HSE06 run on Al2SeS2 in I41md, No. 109 finished: total magnetic moment per atom = 0.0 Bohr magnetons per atom